compound; space group; case; functional; remark; result
AlAs; F-43m, no. 216; primary knock-on aluminum atom, one 9.95 eV recoil event along [0.34 0.92 -1] in a 144-atom cell at 0 K, 4-fold coordinated by As, launched 49° from the vector to a bonded neighbour, initial line of flight passing 1.0 Å from the Al atom 3.9 Å ahead; HSE06 on r2SCAN geometries; not checked against measurements; energy stored in the relaxed damage 5.48 eV
MoS2; -; primary knock-on sulfur atom, 2H structure, 3-fold Mo coordination, 150 atoms per simulation cell, 0 K, r2SCAN+rVV10 lattice, initial velocity ≈3° from [10-10] and 65° from one of the atom's outgoing bond vectors, along a line missing the Mo 3.7 Å ahead by 1.4 Å, single 15.7 eV recoil event; r2SCAN; not checked against measurements; energy stored in the relaxed damage 6.01 eV
GaSb; F-43m, no. 216; primary knock-on gallium atom, one simulation of a primary knock-on atom with 4 bonds to antimony, 0 K cell of 144 atoms, launched with 13.1 eV roughly 3° off [100] and 53° from head-on toward a bonded neighbor, launch line passing 2.0 Å from the antimony atom 4.7 Å ahead; HSE06 on r2SCAN geometries; not checked against measurements; energy stored in the relaxed damage 1.55 eV
S2W; -; primary knock-on sulfur atom, 2H polytype, coordinated by 3 W, 150-atom supercell, T = 0 K, r2SCAN+rVV10 lattice parameters, recoil direction about 3° from [10-10] and 65° from the direction to a bonded neighbor, impact parameter 1.4 Å with the W atom 3.7 Å ahead; r2SCAN molecular dynamics; not checked against measurements; energy stored in the relaxed damage (after a recoil of 24.8 eV) 6.57 eV
BN; -; primary knock-on nitrogen atom, hexagonal BN structure, atom with 3 B neighbours, 192 atoms at 0 K, lattice from r2SCAN+rVV10, recoil direction [0.16 -1 0.84 0.47] (60° from a bond), passing 1.0 Å from the N atom 4.2 Å along the path, one run with a 24.8 eV recoil; PBEsol on r2SCAN geometries; not checked against measurements; energy stored in the relaxed damage 10.18 eV
GaP; F-43m, no. 216; primary knock-on phosphorus atom, one simulation of a primary knock-on atom with 4 bonds to gallium, 0 K cell of 144 atoms, launched with 13.1 eV roughly 3° off [100] and 52° from head-on toward a bonded neighbor, launch line passing 1.8 Å from the gallium atom 4.2 Å ahead; HSE06 on r2SCAN geometries; not checked against measurements; energy stored in the relaxed damage 7.57 eV
AlSb; F-43m, no. 216; primary knock-on aluminum atom, one 15.7 eV recoil event along [1 1 0.17] in a 144-atom cell at 0 K, 4-fold coordinated by Sb, launched 28° from the vector to a bonded neighbour, initial line of flight passing 0.5 Å from the Al atom 4.3 Å ahead; RPBE on r2SCAN geometries; not checked against measurements; energy stored in the relaxed damage 2.25 eV
GaInO4Zn; -; primary knock-on oxygen atom, layered, Ga/Zn ordering, b < a < c, PKA with 2 Ga and 2 Zn nearest neighbours, 182 atoms at 0 K, fired in the [0.73 1 0.09] direction, 38° from the closest bond, track passing 0.5 Å from the O atom 3.2 Å ahead, one simulation of a 15.7 eV kick; PBEsol on r2SCAN geometries; not checked against measurements; energy stored in the relaxed damage 5.12 eV
GaN; P63mc, no. 186; primary knock-on gallium atom, wurtzite phase, PKA bonded to 4 N, 192 atoms, T = 0 K, launched ~3° off [11-20] and 33° off the vector to a bonded neighbor, aimed to miss the Ga atom 3.2 Å ahead by 0.2 Å; r2SCAN molecular dynamics; not checked against measurements; energy stored in the relaxed damage (after a recoil of 74 eV) 8.15 eV
AlN; P63mc, no. 186; primary knock-on aluminum atom, wurtzite phase, primary knock-on atom with 4 N nearest neighbors, 192-atom simulation cell, T = 0 K, initial velocity along [-0.73 1 -0.27 -0.28], 43° from the vector to a nearest neighbor, aimed 1.0 Å wide of the N atom 3.5 Å ahead, one 88.7 eV recoil event; RPBE on r2SCAN geometries; not checked against measurements; energy stored in the relaxed damage 7.40 eV
CSi; P63mc, no. 186; primary knock-on silicon atom, 4H structure, 0 K, supercell of 192 atoms, struck atom 4-fold coordinated by C on one of the symmetry-distinct sites, initial kinetic energy 42.8 eV, directed ≈3° from [000-1] and 68° from the line to a bonded atom, aimed 0.2 Å wide of the C atom 3.1 Å down the path, one simulation; RPBE on r2SCAN geometries; not checked against measurements; energy stored in the relaxed damage 6.08 eV
WSe2; -; recoiling Se atom, 2H polytype, bonded to 3 W, 150-atom cell at 0 K, at r2SCAN+rVV10's lattice, kicked along [-1 0.04 0.96 0.42], 4° from pointing at a bonded neighbour, on a line that passes 0.2 Å from the W atom 2.5 Å ahead; r2SCAN molecular dynamics; not checked against measurements; energy stored in the relaxed damage (after a recoil of 35.7 eV) 9.05 eV